DFT results

formula	case	method	Zn-H distance [Å]	Zn-C distance [Å]	C-Zn-H angle [degrees]
gaseous ZnH(CF3)	name: hydrido(trifluoromethyl)zinc	ωB97X-D3(BJ)	1.528	1.996	180